{"formula": "La₅Bi₄Se", "sg": "Immm", "xc": "r2SCAN+rVV10", "occupation n_5d per La atom": 2.0, "occupation n_4f per La atom": 0.2, "occupied La 4f band centre relative to EF [eV]": -1.75, "occupation n_6s per Bi atom": 1.6, "occupied Bi 6s band centre relative to EF [eV]": -10.69, "occupation n_6p per Bi atom": 3.7}